Computed values

Calculations on gold replacing carbon in 3C-SiC [No. 216] (net charge +1 per defect, number density 1 x 10^20/cm^3, scattering by free charge carriers excluded) with r²SCAN + T-matrix and Boltzmann transport (remark: this method missed its lab check on dopants that give free carriers; the defect's scattering is probably a little low; rough, as its electronic state depends on the k-points) yield a mean phonon-defect scattering rate (2 THz) of 11 ns⁻¹, a mean phonon-defect scattering rate (3 THz) of 1100 ns⁻¹, a mean phonon-defect scattering rate (4 THz) of 68 ns⁻¹, a mean phonon-defect scattering rate (6 THz) of 60 ns⁻¹, a mean phonon-defect scattering rate (8 THz) of 130 ns⁻¹ and a mean phonon-defect scattering rate (12 THz) of 140 ns⁻¹.